Crystal & Symmetry & Functional & Remark & Calculated least direct gap [eV] \\
\hline
Na$_{2}$BiMoF$_{8}$ & P2/m & HSE06 & - & 2.65 \\
dysprosium tribromide (DyBr$_{3}$) & C2/m & HSE06 & 4f levels left out & 4.89 \\